First-principles data

compound; space group; functional; remark; result
GaGeIn₂La₆; F222, No. 22; DFT-r2SCAN; -; "density ρ 6.630 g/cm3; average distance from each atom to its closest neighbor 3.130 angstrom; lattice constant a 7.343 angstrom; cell parameter along the b axis 9.709 angstrom; unit-cell edge length c 16.94 angstrom; mean separation ⟨d⟩ between gallium and its 8 closest neighbors 3.198 angstrom"
Cd₄S₂Se₂TeZn; C2, No. 5; DFT-r2SCAN; -; "density ρ 5.264 g/cm3; average distance from each atom to its closest neighbor 2.563 angstrom; lattice constant a 6.023 angstrom; cell parameter along the b axis 30.09 angstrom; unit-cell edge length c 6.021 angstrom; lattice parameter β (conventional cell) 90.32 °"
Ca8Bi3AsO2; Amm2; DFT-r2SCAN; -; "density ρ 4.852 g/cm3; average distance from each atom to its closest neighbor 2.672 angstrom; lattice constant a 6.624 angstrom; cell parameter along the b axis 6.623 angstrom; unit-cell edge length c 16.45 angstrom; mean separation ⟨d⟩ between bismuth and its 9 closest neighbors 3.326 angstrom"
BGaP₂Si₄; I4̄, No. 82; DFT-HSE06; -; "density ρ 3.037 g/cm3; average distance from each atom to its closest neighbor 2.146 angstrom; lattice constant a 5.181 angstrom; unit-cell edge length c 10.38 angstrom; mean separation ⟨d⟩ between boron and its 4 closest neighbors 2.042 angstrom; mean separation ⟨d⟩ between gallium and its 4 closest neighbors 2.338 angstrom"
CrOsRu₄V₆; Immm, No. 71; DFT-r2SCAN; -; "density ρ 10.02 g/cm3; average distance from each atom to its closest neighbor 2.533 angstrom; lattice constant a 4.192 angstrom; cell parameter along the b axis 5.955 angstrom; unit-cell edge length c 12.65 angstrom; mean separation ⟨d⟩ between ruthenium and its 8 closest neighbors 2.592 angstrom"
Ga₃LaN₆Y₂; C2, No. 5; DFT-HSE06; -; "density ρ 5.969 g/cm3; average distance from each atom to its closest neighbor 2.018 angstrom; lattice constant a 9.657 angstrom; cell parameter along the b axis 5.466 angstrom; unit-cell edge length c 6.430 angstrom; lattice parameter β (conventional cell) 90.32 °"
PdFePt5; Cm; DFT-PBEsol; -; "density ρ 18.55 g/cm3; average distance from each atom to its closest neighbor 2.694 angstrom; lattice constant a 9.094 angstrom; cell parameter along the b axis 2.742 angstrom; unit-cell edge length c 8.208 angstrom; lattice parameter β (conventional cell) 95.54 °"
AsB₂P; Pmc2₁, No. 26; DFT-HSE06; -; "density ρ 4.233 g/cm3; average distance from each atom to its closest neighbor 1.978 angstrom; mean separation ⟨d⟩ between phosphorus and its 4 closest neighbors 1.967 angstrom; mean separation ⟨d⟩ between arsenic and its 4 closest neighbors 2.054 angstrom"
LiY; Cmmm, No. 65; DFT-PBEsol; -; "density ρ 3.188 g/cm3; average distance from each atom to its closest neighbor 3.188 angstrom; mean separation ⟨d⟩ between lithium and its 12 closest neighbors 3.353 angstrom; mean separation ⟨d⟩ between yttrium and its 12 closest neighbors 3.353 angstrom"
AgCl₆FrSn; P312, No. 149; DFT-HSE06; -; "density ρ 3.365 g/cm3; average distance from each atom to its closest neighbor 2.615 angstrom; lattice constant a 6.952 angstrom; unit-cell edge length c 7.809 angstrom; mean Cl NN distance 2.451 angstrom"
N₂SiSn; Ima2, No. 46; DFT-r2SCAN; -; "density ρ 5.744 g/cm3; average distance from each atom to its closest neighbor 1.876 angstrom; lattice constant a 5.493 angstrom; cell parameter along the b axis 7.489 angstrom; unit-cell edge length c 4.915 angstrom; mean separation ⟨d⟩ between silicon and its 4 closest neighbors 1.764 angstrom"
As₄BiPbPd₁₄; Cmmm, No. 65; DFT-PBEsol; -; "density ρ 11.08 g/cm3; average distance from each atom to its closest neighbor 2.561 angstrom; lattice constant a 5.731 angstrom; cell parameter along the b axis 20.06 angstrom; unit-cell edge length c 5.750 angstrom; mean separation ⟨d⟩ between bismuth and its 12 closest neighbors 2.902 angstrom"
C₂GeSi; Cm, No. 8; DFT-r2SCAN; -; "density ρ 4.664 g/cm3; average distance from each atom to its closest neighbor 1.908 angstrom; lattice constant a 31.44 angstrom; cell parameter along the b axis 3.154 angstrom; unit-cell edge length c 5.458 angstrom; lattice parameter β (conventional cell) 99.98 °"
LiNaPb₂S₃; Cm, No. 8; DFT-HSE06; -; "density ρ 4.871 g/cm3; average distance from each atom to its closest neighbor 2.579 angstrom; lattice constant a 13.90 angstrom; cell parameter along the b axis 4.229 angstrom; unit-cell edge length c 6.855 angstrom; lattice parameter β (conventional cell) 113.8 °"
As₄Mn₇; P6̄m2, No. 187; DFT-r2SCAN; -; "density ρ 6.942 g/cm3; average distance from each atom to its closest neighbor 2.477 angstrom; lattice constant a 7.280 angstrom; unit-cell edge length c 3.566 angstrom; mean separation ⟨d⟩ between arsenic and its 8 closest neighbors 2.558 angstrom"
BaCaRu3O10; Cm; DFT-r2SCAN; doubtful; "density ρ 5.278 g/cm3; average distance from each atom to its closest neighbor 1.977 angstrom; lattice constant a 11.26 angstrom; cell parameter along the b axis 5.561 angstrom; unit-cell edge length c 6.580 angstrom; lattice parameter β (conventional cell) 102.0 °"
FeMn₂Ni₆Pd₂Pt; P1, No. 1; DFT-r2SCAN; -; "density ρ 10.32 g/cm3; average distance from each atom to its closest neighbor 2.529 angstrom; lattice constant a 5.185 angstrom; cell parameter along the b axis 5.195 angstrom; unit-cell edge length c 6.338 angstrom; mean separation ⟨d⟩ between nickel and its 12 closest neighbors 2.591 angstrom"
CsNbSe₂Te₂Tl₂; Fmm2, No. 42; DFT-HSE06; -; "density ρ 5.740 g/cm3; average distance from each atom to its closest neighbor 2.808 angstrom; lattice constant a 10.74 angstrom; cell parameter along the b axis 12.29 angstrom; unit-cell edge length c 9.183 angstrom; mean Te NN distance 2.635 angstrom"
Cd5STeSe3; Cm; DFT-r2SCAN; -; "density ρ 6.744 g/cm3; average distance from each atom to its closest neighbor 2.758 angstrom; lattice constant a 13.47 angstrom; cell parameter along the b axis 4.043 angstrom; unit-cell edge length c 9.977 angstrom; lattice parameter β (conventional cell) 119.7 °"
Ag₂HgSe₄Si; Pmn2₁, No. 31; DFT-PBEsol; -; "density ρ 6.291 g/cm3; average distance from each atom to its closest neighbor 2.409 angstrom; lattice constant a 8.094 angstrom; cell parameter along the b axis 7.211 angstrom; unit-cell edge length c 6.877 angstrom; mean separation ⟨d⟩ between silver and its 4 closest neighbors 2.603 angstrom"
Ag₂HfPt₁₂Zr; I4/mmm, No. 139; DFT-PBEsol; -; "density ρ 18.84 g/cm3; average distance from each atom to its closest neighbor 2.790 angstrom; lattice constant a 5.615 angstrom; unit-cell edge length c 15.80 angstrom; mean separation ⟨d⟩ between hafnium and its 12 closest neighbors 2.791 angstrom; mean separation ⟨d⟩ between zirconium and its 12 closest neighbors 2.798 angstrom"
Mn3VCr3Ru; Pmmm; DFT-PBEsol; doubtful; "density ρ 8.375 g/cm3; average distance from each atom to its closest neighbor 2.441 angstrom; lattice constant a 2.866 angstrom; cell parameter along the b axis 4.049 angstrom; unit-cell edge length c 8.079 angstrom; mean separation ⟨d⟩ between vanadium and its 8 closest neighbors 2.492 angstrom"
Al₆Co₄NiPt; C2/m, No. 12; DFT-r2SCAN; -; "density ρ 7.477 g/cm3; average distance from each atom to its closest neighbor 2.465 angstrom; lattice constant a 8.157 angstrom; cell parameter along the b axis 5.822 angstrom; unit-cell edge length c 6.423 angstrom; lattice parameter β (conventional cell) 108.5 °"
Ag₂Al₃CuY₃; P6̄2m, No. 189; DFT-r2SCAN; -; "density ρ 5.638 g/cm3; average distance from each atom to its closest neighbor 2.772 angstrom; lattice constant a 7.241 angstrom; unit-cell edge length c 4.066 angstrom; mean separation ⟨d⟩ between silver and its 9 closest neighbors 2.962 angstrom; mean separation ⟨d⟩ between copper and its 9 closest neighbors 2.709 angstrom"
Mg2Zn2S3Se; P4/mmm; DFT-PBEsol; -; "density ρ 4.254 g/cm3; average distance from each atom to its closest neighbor 2.571 angstrom; lattice constant a 5.188 angstrom; unit-cell edge length c 5.142 angstrom; mean separation ⟨d⟩ between zinc and its 6 closest neighbors 2.586 angstrom"
Au₅Cu₂Ni₂; Imm2, No. 44; DFT-PBEsol; -; "density ρ 15.81 g/cm3; average distance from each atom to its closest neighbor 2.638 angstrom; lattice constant a 3.612 angstrom; cell parameter along the b axis 8.480 angstrom; unit-cell edge length c 8.428 angstrom; mean separation ⟨d⟩ between copper and its 12 closest neighbors 2.722 angstrom"
GeNi₂PdPtSi; P2₁/m, No. 11; DFT-r2SCAN; -; "density ρ 10.98 g/cm3; average distance from each atom to its closest neighbor 2.346 angstrom; lattice constant a 6.123 angstrom; cell parameter along the b axis 3.592 angstrom; unit-cell edge length c 7.149 angstrom; lattice parameter β (conventional cell) 90.90 °"
AsBa₃O₂PSe₆; P3m1, No. 156; DFT-r2SCAN; -; "density ρ 4.558 g/cm3; average distance from each atom to its closest neighbor 2.181 angstrom; lattice constant a 7.317 angstrom; unit-cell edge length c 8.043 angstrom; mean P NN distance 1.515 angstrom; mean As NN distance 1.686 angstrom"
MoNi₈V; P4/m, No. 83; DFT-r2SCAN; -; "density ρ 9.259 g/cm3; average distance from each atom to its closest neighbor 2.474 angstrom; lattice constant a 5.631 angstrom; unit-cell edge length c 3.486 angstrom; mean separation ⟨d⟩ between molybdenum and its 12 closest neighbors 2.517 angstrom; mean separation ⟨d⟩ between vanadium and its 12 closest neighbors 2.489 angstrom"
Co₂NiPd₂Si₁₀; Immm, No. 71; DFT-r2SCAN; -; "density ρ 5.371 g/cm3; average distance from each atom to its closest neighbor 2.324 angstrom; lattice constant a 3.835 angstrom; cell parameter along the b axis 5.640 angstrom; unit-cell edge length c 19.16 angstrom; mean separation ⟨d⟩ between nickel and its 8 closest neighbors 2.339 angstrom"
Ag₄AlBa₄Ga₃Mg₄; R3m, No. 160; DFT-r2SCAN; -; "density ρ 4.755 g/cm3; average distance from each atom to its closest neighbor 2.900 angstrom; lattice constant a 9.472 angstrom; unit-cell edge length c 17.72 angstrom; mean separation ⟨d⟩ between gallium and its 6 closest neighbors 2.848 angstrom; mean separation ⟨d⟩ between aluminum and its 6 closest neighbors 2.823 angstrom"
Zr5ScSn2; I4/mmm; DFT-r2SCAN; -; "density ρ 6.880 g/cm3; average distance from each atom to its closest neighbor 3.145 angstrom; lattice constant a 6.290 angstrom; unit-cell edge length c 9.009 angstrom; mean separation ⟨d⟩ between scandium and its 12 closest neighbors 3.159 angstrom; mean separation ⟨d⟩ between zirconium and its 12 closest neighbors 3.159 angstrom"